Calculated properties

| Compound | Symmetry | Case | Method | Remark | Result | experiment |
|---|---|---|---|---|---|---|
| CuCdAuSiTe₄ | Pc, monoclinic | - | HSE06+D3 | - | computed least direct gap 1.29 eV; density 6.78 g/cm³; energy above competing phases 29 meV/atom | - |
| Ga₂Al₃SI₉ | P1, triclinic | - | r²SCAN | - | volume 43 Å³ per atom | - |
| HfSnO₄ | Cmmm, orthorhombic | temperature: 300, grain: 20 | r²SCAN | - | lattice thermal conductivity along c at 300 K by the Boltzmann equation in r2SCAN 46.49 W/(m K) | - |
| WO3 | P21/c | - | r2SCAN+U | - | static dielectric constant 41 | WO3 (monoclinic, P21/c): static permittivity = 1000 (298 K, approximate value) |
| Li₃Ti₄Ir₄CuSi₄ | P4̄3m, cubic | temperature: 900, bands: hse06, carriers: holes, doping: 19 | strained cells' stresses (r2SCAN) | - | longitudinal modulus, as AMSET was given it 299 GPa | - |
| AgPb2Cu2V3O12 | I41/a | - | r2SCAN+U | - | formation energy -1.7 eV per atom | - |
| (111)-oriented PbSe₂ surface | Pa3̄, cubic | - | r2SCAN+rVV10 | may be polar | surface energy 0.4 J/m² | - |
| PtS2 | R-3m | - | r2SCAN+rVV10 | - | density 7.23 g/cm³; energy above competing phases 9 meV/atom; cohesive energy 4.53 eV/atom | PtS2 (P-3m1): cohesive energy = 4.25 eV per atom (heats of formation); PtS2 (hexagonal, P-3m1): density = 7.66 g/cm³ (powder) |
| (210)-oriented rock-salt PbSe surface | - | - | r2SCAN+rVV10 | - | surface energy 0.5 J/m² | - |
| KBa₆In₂O₆ | I4/mmm, tetragonal | - | PBEsol | - | net magnetic moment 0.0 μB per atom | - |
| Cu3Au3Ta2Te8 | R3m | temperature: 900, bands: hse06, carriers: electrons, doping: 19 | AMSET without the carriers' screening of phonons (r2SCAN's bands fitted to HSE06's, with spin-orbit coupling) | - | mobility of electrons at 900 K by AMSET 10 cm²/(V s); mobility of electrons at 900 K by AMSET along the second-best axis 9 cm²/(V s); share of polar phonons in the pure crystal's scattering of electrons at 900 K 81 %; rate at which polar phonons scatter electrons in the pure crystal at 900 K 62.5 per ps; mobility with 10¹⁹ electrons per cm³ at 900 K by AMSET 6 cm²/(V s); conductivity with 10¹⁹ electrons per cm³ at 900 K by AMSET 10 S/cm | - |
| NaWO3 | Pm-3m | - | r2SCAN, from the optical spectrum | - | plasma energy of the free electrons 5.40 eV | - |